DFT results

Sr₂AuN in R3m, No. 160, (112̄0)-oriented surface, slab thickness = 7.6 Å / r2SCAN / EA 1.63 eV
TaMoReSe₆, Br-on-Se substitution (next to 1 Mo and 2 Re) in a sheet, on 1 of 18 sublattice sites / HSE06 (remark: doubtful) / EA 3.91 eV
BaSrSi in Pnma, No. 62, (100)-oriented surface, slab thickness = 4.2 Å / LDA / EA 0.89 eV
RbAuBr₄ (rubidium tetrabromoaurate) in P2₁/c, No. 14, (001)-oriented surface, slab thickness = 4.4 Å / mBEEF / EA 5.08 eV
BaCaBiBr in R-3m, (10-11) surface, 4.5 Å film / optB88-vdW / EA 3.04 eV
YHBrI in R3m, No. 160, freestanding sheet, thickness of 3 layers / rSCAN (remark: doubtful) / EA 3.24 eV
In₄GaAs₄Sb in Imm2, No. 44, (010)-oriented surface, slab thickness = 8.6 Å / HSE06 / EA 3.81 eV
Mg2Cd3STe4 in R3m, (11-20) surface, 8.9 Å film / HSE06 / EA 3.41 eV